With r²SCAN, we obtain for Hf2Ir2CoNiAlGa [I212121, orthorhombic] (remark: doubtful: it includes the strain energy of another functional's geometry) an energy relative to the composition-weighted average of Hf2Ir2CoNiAl2 and Hf2Ir2CoNiGa2 in their P-4m2 forms of -2.593 meV per atom.